Compound  Space group  Case  Method  Result
YZr2N3  I4/mmm  -  PBEsol  DOS near EF (about ±0.2 eV) 0.266 states/eV per atom
Co5CuGa4(110)  #123  8.0 Å film  r²SCAN  DOS near EF (about ±0.2 eV) 0.500 states/eV per atom; spin polarization near the Fermi level -21.21 %; highest spin moment of any atom 1.846 Bohr magnetons
Zr2WTiTe8  C2/m  sheet, 2 layers  r2SCAN+rVV10  DOS near EF (about ±0.2 eV) 0.577 states/eV per atom
Ba2TaS2Se2(001)  #139  16.1 Å film  r²SCAN  DOS near EF (about ±0.2 eV) 0.496 states/eV per atom